DFT (r2SCAN) predicts that La2NiRhSn4 in Amm2, No. 38 has an interband ε2 (3 eV) of 13 and an interband ε2 (5 eV) of 8.9.
r2SCAN+rVV10 gives Ac2IrBr in R-3m an interband ε2 (3 eV) of 8.4 and an interband ε2 (5 eV) of 5.6.
DFT (r2SCAN) gives Y4CSe3 in I4/mmm, No. 139 an interband ε2 (0.5 eV) of 12, an interband ε2 (0.75 eV) of 8.5, an interband ε2 (1 eV) of 7.1, an interband ε2 (1.25 eV) of 4.1, an interband ε2 (1.5 eV) of 2.2 and an interband ε2 (2 eV) of 3.6.
DFT (r2SCAN) gives La3Pd5 in Cmcm, No. 63 an interband ε2 (0.5 eV) of 61, an interband ε2 (0.75 eV) of 48, an interband ε2 (1 eV) of 30, an interband ε2 (1.25 eV) of 23, an interband ε2 (1.5 eV) of 17 and an interband ε2 (2 eV) of 16.
DFT (r2SCAN) gives Y5ScRu6 in Immm, No. 71 an interband ε2 (0.5 eV) of 33, an interband ε2 (0.75 eV) of 12, an interband ε2 (1 eV) of 5.9, an interband ε2 (1.25 eV) of 7.9, an interband ε2 (1.5 eV) of 8.3 and an interband ε2 (2 eV) of 11.
DFT (r2SCAN) gives Ti2Ni2Ga in Immm, No. 71 an interband ε2 (0.5 eV) of 54, an interband ε2 (0.75 eV) of 52, an interband ε2 (1 eV) of 36, an interband ε2 (1.25 eV) of 26, an interband ε2 (1.5 eV) of 25 and an interband ε2 (2 eV) of 22.
DFT (r2SCAN) predicts that CaLaAl2Si2 in P-3m1, No. 164 has an interband ε2 (0.5 eV) of 32, an interband ε2 (0.75 eV) of 31, an interband ε2 (1 eV) of 21, an interband ε2 (1.25 eV) of 15, an interband ε2 (1.5 eV) of 16 and an interband ε2 (2 eV) of 16.
DFT (r2SCAN) predicts that PrMo2Si2C in P4/mmm, No. 123 has an interband ε2 (0.5 eV) of 44, an interband ε2 (0.75 eV) of 33, an interband ε2 (1 eV) of 30, an interband ε2 (1.25 eV) of 26, an interband ε2 (1.5 eV) of 24 and an interband ε2 (2 eV) of 21.
DFT (r2SCAN) gives IrGa2Sn in Cmcm, No. 63 an interband ε2 (0.5 eV) of 22, an interband ε2 (0.75 eV) of 24, an interband ε2 (1 eV) of 40, an interband ε2 (1.25 eV) of 34, an interband ε2 (1.5 eV) of 30 and an interband ε2 (2 eV) of 25.
DFT (r2SCAN) predicts that TiTa2Nb6 in C2/m, No. 12 has an interband ε2 (0.5 eV) of 145, an interband ε2 (0.75 eV) of 60, an interband ε2 (1 eV) of 29, an interband ε2 (1.25 eV) of 19, an interband ε2 (1.5 eV) of 16 and an interband ε2 (2 eV) of 14.
DFT (r2SCAN) predicts that Sr2Rh3IrSn4 in P-4m2, No. 115 has an interband ε2 (0.5 eV) of 93, an interband ε2 (0.75 eV) of 45, an interband ε2 (1 eV) of 40, an interband ε2 (1.25 eV) of 28, an interband ε2 (1.5 eV) of 20 and an interband ε2 (2 eV) of 12.
r2SCAN+rVV10 predicts that PdAsSe4 in P2/m, No. 10 has an interband ε2 (3 eV) of 17 and an interband ε2 (5 eV) of 7.8.
DFT (r2SCAN) gives Sr2Zn4AlSn3 in P-4m2, No. 115 an interband ε2 (3 eV) of 21 and an interband ε2 (5 eV) of 4.9.
DFT (r2SCAN) predicts that YScRh in P21/m, No. 11 has an interband ε2 (3 eV) of 13 and an interband ε2 (5 eV) of 6.9.
r2SCAN+rVV10 predicts that Y2ZrTe4 in C2/m has an interband ε2 (3 eV) of 8.3 and an interband ε2 (5 eV) of 7.9.
DFT (r2SCAN) gives LiCu2Se2 in P-3m1, No. 164 an interband ε2 (3 eV) of 1.1 and an interband ε2 (5 eV) of 6.0.
DFT (r2SCAN) gives Pt2Cu3Au3 in Immm, No. 71 an interband ε2 (3 eV) of 8.9 and an interband ε2 (5 eV) of 5.4.
DFT (r2SCAN) predicts that Mg2ZnAl9 in P4/mmm, No. 123 has an interband ε2 (0.5 eV) of 146, an interband ε2 (0.75 eV) of 94, an interband ε2 (1 eV) of 51, an interband ε2 (1.25 eV) of 34, an interband ε2 (1.5 eV) of 27 and an interband ε2 (2 eV) of 35.
DFT (r2SCAN) predicts that Zr3Co2Ir in Cmmm, No. 65 has an interband ε2 (0.5 eV) of 43, an interband ε2 (0.75 eV) of 33, an interband ε2 (1 eV) of 24, an interband ε2 (1.25 eV) of 20, an interband ε2 (1.5 eV) of 18 and an interband ε2 (2 eV) of 17.
DFT (r2SCAN) gives CaYCo2Si4 in Amm2, No. 38 an interband ε2 (3 eV) of 12 and an interband ε2 (5 eV) of 9.0.
DFT (r2SCAN) gives Sc2Mg3Cu2 in Cmmm, No. 65 an interband ε2 (3 eV) of 7.7 and an interband ε2 (5 eV) of 4.2.
DFT (r2SCAN) predicts that Lu3GaSe2 in Immm, No. 71 has an interband ε2 (3 eV) of 8.4 and an interband ε2 (5 eV) of 7.3.
DFT (r2SCAN) gives NiRh4Pt3 in I4/mmm an interband ε2 (0.5 eV) of 187, an interband ε2 (0.75 eV) of 93, an interband ε2 (1 eV) of 61, an interband ε2 (1.25 eV) of 48, an interband ε2 (1.5 eV) of 39 and an interband ε2 (2 eV) of 27.
DFT (r2SCAN) predicts that Co4Ni3 in Immm, No. 71 has an interband ε2 (3 eV) of 15 and an interband ε2 (5 eV) of 4.0.